DFT (r2SCAN) gives monoclinic PdSr [C2/m] a D(E) averaged from about 0.4 eV below to about 0.4 eV above EF of 0.607 states/eV per atom.
DFT (r2SCAN) gives Hf4ZrTi3O4 [Cm] a D(E) averaged from about 0.4 eV below to about 0.4 eV above EF of 0.307 states/eV per atom and a HfTiO–HfZrO mixing energy (P2/m endmembers as reference) of 12.95 meV/atom.
SG4 predicts that orthorhombic GaY3 [Cmmm] has a D(E) averaged from about 0.4 eV below to about 0.4 eV above EF of 1.131 states/eV per atom.
DFT (r2SCAN) predicts that the v_P^{×} defect (next to 3 Al and 1 In) in trigonal ordered In1.5Al0.5NP [P3m1] (periodic cell with 32 atoms) has a D(E) averaged from about 0.4 eV below to about 0.4 eV above EF of 0.125 states/eV per atom.
DFT-PBEsol predicts that Au substituting for Ag in Y4Ag [I4/m] (1 in 5) has a D(E) averaged from about 0.4 eV below to about 0.4 eV above EF of 1.280 states/eV per atom.
rev-vdW-DF2 gives triclinic Au7Sb3 [P-1] a D(E) averaged from about 0.4 eV below to about 0.4 eV above EF of 0.370 states/eV per atom.
DFT-PBEsol predicts that K2RuBr6 [C2/m] has a D(E) averaged from about 0.4 eV below to about 0.4 eV above EF of 0.464 states/eV per atom, a spin polarization near the Fermi level of -73.25 % and a max. atomic spin moment ms of 1.325 Bohr magnetons.
optB88-vdW predicts that the Li_Zn defect (next to 6 La and 3 Mg) in trigonal ZnLaMg [P31m] (1/9 substitution) has a D(E) averaged from about 0.4 eV below to about 0.4 eV above EF of 0.868 states/eV per atom.
hybrid DFT (HSE06) gives ZrNbZn6 [P4/mmm] a D(E) averaged from about 0.4 eV below to about 0.4 eV above EF of 0.380 states/eV per atom.
MS-PBEl predicts that Mg2HfZrSb4 [P2/m] has a D(E) averaged from about 0.4 eV below to about 0.4 eV above EF of 0.327 states/eV per atom.
DFT (r2SCAN) gives Cd substituting for In in InAu2Bi [Pmmn] (1 in 8) a D(E) averaged from about 0.4 eV below to about 0.4 eV above EF of 0.365 states/eV per atom.
hybrid DFT (HSE06) gives monoclinic ZrScSr2O6 [P21/c] a D(E) averaged from about 0.4 eV below to about 0.4 eV above EF of 0.687 states/eV per atom.
DFT (r2SCAN) gives cubic AuCo4Sc [F-43m] a D(E) averaged from about 0.4 eV below to about 0.4 eV above EF of 0.974 states/eV per atom, a spin polarization near the Fermi level of -64.77 % and a max. atomic spin moment ms of 1.792 Bohr magnetons.
DFT (r2SCAN) predicts that the Zr_Ti defect in L12 Rh3Ti (25% Zr substitution) has a D(E) averaged from about 0.4 eV below to about 0.4 eV above EF of 0.849 states/eV per atom.
DFT-PBEsol predicts that the Br_Cl defect (1-fold site) in tetragonal NbK2Cl6 [P4/mnc] (1/24 substitution) has a D(E) averaged from about 0.4 eV below to about 0.4 eV above EF of 0.771 states/eV per atom.
DFT-PBEsol predicts that orthorhombic Au2RhBa5 [Pbam] has a D(E) averaged from about 0.4 eV below to about 0.4 eV above EF of 0.671 states/eV per atom, a VRH shear modulus G of 10.51 GPa, a Young's modulus E in the Hill approximation of 27.60 GPa, a Hill-averaged Poisson ratio of 0.312, a polycrystalline longitudinal sound velocity of 2.343 km/s and an isotropic aggregate VS of 1.223 km/s.